{"compound": "CoPd2F9", "space_group": "C2", "method": "r2SCAN+U", "remark": "has imaginary modes; without LO-TO splitting", "maximum zone-center phonon frequency (no LO-TO splitting) [cm^-1]": 569}